Calculated properties

* Ag3 Nb1 Se2 Te2 (Cmm2), neutral Ag antisite on the Nb site (Ag_Nb), 32-atom cell: r2SCAN+D3(BJ) (remark: doubtful: the moment doesn't fit the electron count, so bands are partly filled on this k-mesh) net spin moment of the cell 2.441 μB, largest spin moment on one atom 0.308 μB
* Mg3 Pb5 S7 Se1 (Cm): DFT-LDA calculated gap between filled and empty levels 0.000 eV
* intermetallic IrRhPd (10-10) surface (P-3m1), 9.4 Å film: HSE (remark: doubtful: it includes the strain energy of another functional's geometry) surface energy 2.3 J/m²
* CuSe2Cl (P21/c), sheet, 1 layer: HISS+SOC calculated smallest direct gap 2.307 eV, hole mass (harmonic mean over directions) 0.735 m_e [observed: bulk CuSe2Cl (P21/c): optical gap = 1.6 eV (single crystal, 298 K, spectral reflectance)]
* intermetallic Ca5Bi3 (P6_3/mcm), neutral Ca antisite on the Bi site (Ca_Bi), 32-atom cell, Ca-rich: r²SCAN formation energy 1.4 eV
* Co4PtNi8 (C2/m), (100) surface, 3.9 Å film: HSE12s (remark: doubtful: the cells may be in different spin or electronic states, so their differences needn't come from the stated change) largest spin moment on one atom 2.650 μB
* D0c Pt3Al, Li on the Al site (Li_Al), 12.5% Li: GGA-PBEsol density of states within about 0.4 eV of the Fermi level 0.611 states/eV per atom
* C1 Mo1 N1 Ti1 (P-3m1), neutral Ti antisite on the Mo site (Ti_Mo), 32-atom cell: OFR2 density of states within about 0.4 eV of the Fermi level 0.486 states/eV per atom
* beta1-Cu3Al (Fm-3m): LDA (VWN) density of states within about 0.4 eV of the Fermi level 0.273 states/eV per atom
* intermetallic Pd2NiAu (10-10) surface (R-3m), 4.0 Å film: HSE net magnetic moment 0.5 μB per atom
* NaSrRhF6 (sodium strontium rhodium fluoride) (P312): HSE calculated widest gap near the Fermi level 4.686 eV, calculated gap between filled and empty levels 4.686 eV
* anticotunnite Li2S (010) surface, 9.4 Å film: GGA-PBEsol ionization potential 5.0 eV
* W2VReS8 (Pmm2), neutral W vacancy (site 2 of 2), 24-atom cell, from the pure elements: rVV10 formation energy 5.6 eV
* HgS (mercury sulfide) (Cmc2_1): SOGGA shear modulus (Hill average) 15.51 GPa, Young's modulus (Hill average) 42.94 GPa, Poisson's ratio (Hill average) 0.384, longitudinal speed of sound in a polycrystal 3.278 km/s, transverse speed of sound in a polycrystal 1.422 km/s, elastic Debye temperature 163.2 K [observed: HgS (cinnabar, P3121): longitudinal speed of sound = 2.4 km/s, transverse speed of sound = 1.27 km/s; HgS (phase not stated): Debye temperature = 152 K (calorimetric, extrapolated to 0 K)]
* intermetallic ZrIn3, (100) thin film, about 11 Å thick: vdW-DF3-opt1 density of states within about 0.2 eV of the Fermi level 0.751 states/eV per atom
* intermetallic LaTa2Fe3 (110) surface (P4/mmm), 8.6 Å film: r2SCAN+rVV10 (remark: doubtful: the reference from which the result counts may be unsound) surface energy 1.7 J/m²
* MgSc4Al5 (P4/mmm), (110) surface, 8.9 Å film: PET-OMat-S (machine-learned potential) surface energy 1.1 J/m²
* TaNi5 (Cmmm), Ti substituting for Ta, 1 in 6: HSE density of states within about 0.4 eV of the Fermi level 0.481 states/eV per atom
* intermetallic SrAgCu (11-20) surface (P-6m2), 6.7 Å film: r²SCAN calculated band gap 0.0 eV
* MgZrSi2O7 (C2), neutral Si vacancy, 33-atom cell, from the pure elements: r²SCAN formation energy 15.2 eV
* Pt9CuIn2 (P4/mmm), neutral C interstitial, 24-atom cell: GGA-PBEsol density of states within about 0.4 eV of the Fermi level 0.702 states/eV per atom
* YbCoIn5 (P4/mmm), neutral Co interstitial, 28-atom cell: r2SCAN+rVV10 (remark: doubtful: the average over energy may be far from the value at the Fermi level itself, and can even change the other way) density of states within about 0.4 eV of the Fermi level 1.224 states/eV per atom
* MgSnO2 (Ama2): HISS calculated band gap 3.4 eV
* TbTlSe2 (terbium thallium selenide) (R-3m): GGA-PBEsol mean Fermi velocity 0.336 10⁵ m/s, spin polarisation near the Fermi level -98.62 %, largest spin moment on one atom 5.847 μB
* Cu2ZnSnS4 (copper zinc tin sulfide) (I-42m): AK13 (remark: doubtful) calculated widest gap near the Fermi level 1.226 eV
* intermetallic InSn3 (11-20) surface (P-6m2), 4.9 Å film: r²SCAN (remark: doubtful: it includes the strain energy of another functional's geometry) surface energy 0.3 J/m²
* intermetallic Fe5Co (11-20) surface (P-3m1), 7.9 Å film: r²SCAN density of states within about 0.2 eV of the Fermi level 0.750 states/eV per atom, spin polarisation near the Fermi level -60.69 %, largest spin moment on one atom 2.988 μB
* Pd4P (palladium phosphide) (I4_1/a): r2SCAN+rVV10 volume 15 Å³ per atom
* intermetallic Co4Pd (P-3m1): GGA-PBEsol formation energy 0.1 eV per atom
* intermetallic CoCuSn4 (101) surface (P4/mmm), 10.8 Å film: r²SCAN (remark: doubtful: the cells may be in different spin or electronic states, so their differences needn't come from the stated change) work function 4.4 eV
* YSc4AlN6 (yttrium scandium aluminum nitride) (C2/m), (100) facet, 14.2 Å film: mTASK ionization potential 2.3 eV
* CaV2O5 (calcium vanadium oxide) (Pmmn): GW (G0W0@r2SCAN) (remark: doubtful) calculated widest gap near the Fermi level 2.690 eV